Calculated properties

Formula  Symmetry  Functional  Result
Ag6SnBi  Pmm2  r2SCAN  average QTAIM atomic volume of Ag 18.6 Å³; average QTAIM atomic volume of Sn 21.6 Å³; average QTAIM atomic volume of Bi 24.7 Å³
CsAuUS3  Cmcm  r2SCAN+rVV10  energy above the convex hull 0.0 meV/atom; energy of cohesion 4.68 eV atom⁻¹; D_calc 6.80 g/cm3; DFT+SOC formation energy -1.375 eV atom⁻¹
SrAu2F8  Pnnm  r2SCAN shifted to the HSE06 gap  threshold energy for direct absorption of 1 per micrometer 4.84 eV; theoretical absorption onset relative to the band gap 0.10 eV; threshold energy for direct absorption of 10 per micrometer 6.74 eV; linear absorption coefficient (direct transitions, 589 nm) 0.00 per μm; theoretical maximum power conversion efficiency of a 0.5 μm thick solar cell from direct absorption 0.0 %
LaMgIr2Ga2  P-3m1  r2SCAN  imaginary dielectric function ε2 (interband only) at 3 eV 11; imaginary dielectric function ε2 (interband only) at 5 eV 7.2